Simulation summary

| crystal | space group | system | theory | remark | highest optical phonon frequency at Γ [cm⁻¹] |
|---|---|---|---|---|---|
| ZrTi3Si2Ge2 | Pm | - | MACE-MPA-0 (machine-learned potential) | without LO-TO splitting | 391 |
| cubic sodium oxide | Pn-3m, No. 224 | on the lattice of Ag2O | PET-OMat-S (machine-learned potential) | without LO-TO splitting | 546 |